Calculated properties

We ran LAK on r2SCAN geometries on an O atom (bonded to 3 Ga and 1 Zn; 3.61 Å from the defect) at interstitial H (charge -1; as H on metal; nearest metals Ga at 1.6 Å, Ga at 1.7 Å, Ga at 2.8 Å, Ga at 3.0 Å and Ga at 3.1 Å) in Ga-Zn-O in the amorphous phase (Ga:Zn at. ratio 5:1) (remark: such values missed their lab check; a learned potential made the glass; usually not the lowest form at this charge) and found that its oxygen-17 quadrupolar coupling C_Q is 2.24 MHz.
We ran r2SCAN with semicore states on an O atom (bonded to 3 Ga and 1 Zn at 1.86 to 2.13 Å) in Ga-Zn-O in the amorphous phase (Ga:Zn at. ratio 2:1) (sample 6, generated by quenching, no defect introduced) (remark: such values missed their lab check; a learned potential made the glass) and found that its oxygen-17 quadrupolar coupling C_Q is 3.99 MHz.
We ran LAK on r2SCAN geometries on an O atom (bonded to 3 In and 1 Zn at 1.97 to 2.17 Å) in In-Ga-Zn oxide (amorphous, 3:2:1 metal atomic ratio) (sample 8, generated by quenching, no defect introduced) (remark: such values missed their lab check; a learned potential made the glass; the sign means little, as η is near 1) and found that its oxygen-17 quadrupolar coupling C_Q is 2.65 MHz.